Computed values

| compound | method | remark | lg(k_des/s⁻¹) at T = 200 °C | lg(k_des/s⁻¹) at T = 300 °C | lg(k_des/s⁻¹) at T = 400 °C |
|---|---|---|---|---|---|
| Al(C2H5)2Cp adsorbed on Al-terminated D023-ZrAl3(110) | detailed balance with unit sticking on rev-vdW-DF2 | this method missed its lab check on binding energies; some starts fell apart, so it may be short-lived | 4.0 | 6.6 | 8.4 |
| CHCNH2 adsorbate on Al/Cu-terminated θ-phase CuAl2(101) | detailed balance with unit sticking on r2SCAN+rVV10//rev-vdW-DF2 | the same calculation in rev-vdW-DF2 missed its lab check on binding energies | -10.3 | -5.4 | -2.0 |
| AlH2(N(CH3)2) adsorbed on Al-terminated Ni2Al3(10-11) | detailed balance with unit sticking on optB88-vdW//rev-vdW-DF2 | the same calculation in rev-vdW-DF2 missed its lab check on binding energies | -10.0 | -5.2 | -1.8 |
| CH2CNH on the (111) surface of platinum | detailed balance with unit sticking on rev-vdW-DF2 | this method missed its lab check on binding energies | -2.0 | 1.6 | 4.0 |
| C2H4 adsorbed on the Al/Ru-terminated RuAl(110) surface | detailed balance with unit sticking on rev-vdW-DF2 | this method missed its lab check on binding energies | 2.3 | 4.8 | 6.5 |
| NH3 adsorbed on Ir(100) | detailed balance with unit sticking on optB88-vdW//rev-vdW-DF2 | the same calculation in rev-vdW-DF2 missed its lab check on binding energies | 1.9 | 4.1 | 5.7 |
| SiCl3OCH(CH2N(CH3)2)(CH3) on the Ni/Si-terminated (010) surface of NiSi (axes b < a < c) | detailed balance with unit sticking on r2SCAN+rVV10//rev-vdW-DF2 | the same calculation in rev-vdW-DF2 missed its lab check on binding energies; the surface itself rearranges | 2.1 | 5.0 | 6.9 |
| HBr/MoSi2(110) (tetragonal phase, Mo/Si-terminated) | detailed balance with unit sticking on rev-vdW-DF2 | this method missed its lab check on binding energies | 8.6 | 9.6 | 10.2 |
| CH2CHCCH(ads) on NiAl(100) with Al termination | detailed balance with unit sticking on optB88-vdW//rev-vdW-DF2 | the same calculation in rev-vdW-DF2 missed its lab check on binding energies | -21.4 | -14.3 | -9.4 |
| CH2C(OH)CHCO on the (100) surface of rhodium | detailed balance with unit sticking on rev-vdW-DF2 | this method missed its lab check on binding energies | -16.8 | -10.4 | -5.9 |
| CH3F adsorbed on Si/Ti-terminated Ti5Si3(0001) | detailed balance with unit sticking on r2SCAN+rVV10//rev-vdW-DF2 | the same calculation in rev-vdW-DF2 missed its lab check on binding energies; run without spin, with rev-vdW-DF2's change with spin added; the program warned about an electronic state | 8.5 | 9.5 | 10.3 |
| (CH3)3CNH2 adsorbed on the Hf/N-terminated HfN(100) surface | detailed balance with unit sticking on rev-vdW-DF2 | this method missed its lab check on binding energies | 4.2 | 6.4 | 7.9 |